Computed values

ordered CdSe0.5Te0.5 [P3m1, #156]; r2SCAN+D3(BJ); volume: 31.4 A^3/atom